DFT results

r²SCAN gives CrCo2PdN (space group P4/mmm, no. 123) (+2.4% [001] uniaxial strain, lateral dimensions fixed) a 589 nm reflectivity of 52.33 %, a refractive index n (λ = 589 nm) of 2.885, an absorption index k at 589 nm of 3.019, a refractive index n (λ = 193 nm) of 1.500 and an absorption index k at 193 nm of 1.819.

GGA-PBEsol gives WRh3 (space group P63/mmc, no. 194) a 589 nm reflectivity of 64.20 %, an absorption index k at 589 nm of 4.356 and a refractive index n (λ = 193 nm) of 0.988.

r²SCAN gives α-Ta2C (space group P-3m1) (+1.12% shear strain between [1-100] and [0001]) a 589 nm reflectivity of 51.64 %, a refractive index n (λ = 589 nm) of 3.565, an absorption index k at 589 nm of 2.941, a refractive index n (λ = 193 nm) of 2.115 and an absorption index k at 193 nm of 2.206.

r²SCAN predicts that Co3Pt2PdNi2 (space group Pmmm, no. 47) (uniaxial strain ε = +1.2% along [001]) has a 589 nm reflectivity of 69.06 %, a refractive index n (λ = 589 nm) of 2.655, an absorption index k at 589 nm of 4.579, a refractive index n (λ = 193 nm) of 1.155 and an absorption index k at 193 nm of 1.649.

HSE06+BSE predicts that calcium titanate (space group P4/mbm, no. 127) has a 589 nm reflectivity of 18.46 % and a refractive index n (λ = 589 nm) of 2.507. Experiment gives CaTiO3 (Pnma) a refractive index of 2.35 (average over directions).

r²SCAN gives Hf4Ge3Sn (space group Cmm2, no. 35) a 589 nm reflectivity of 48.21 %, a refractive index n (λ = 589 nm) of 3.438, an absorption index k at 589 nm of 2.619 and a refractive index n (λ = 193 nm) of 1.624.

r²SCAN predicts that Cr4Mo3 (space group C2/m) (+0.75% biaxial strain in the (001) plane) has a 589 nm reflectivity of 64.46 %, a refractive index n (λ = 589 nm) of 4.255, an absorption index k at 589 nm of 4.502, a refractive index n (λ = 193 nm) of 0.803 and an absorption index k at 193 nm of 2.897.

r²SCAN gives CoPdAs (space group P4/nmm) a 589 nm reflectivity of 49.87 %, an absorption index k at 589 nm of 2.808, a refractive index n (λ = 193 nm) of 1.960 and an absorption index k at 193 nm of 1.782.